First-principles data

| Formula | Case | Functional | Centre-to-ligand Sr–I distance [Å] | Angle I-Sr-I [degrees] |
|---|---|---|---|---|
| gaseous SrI2 | name: strontium diiodide | ωB97X-D3(BJ) | 2.926 | 179 |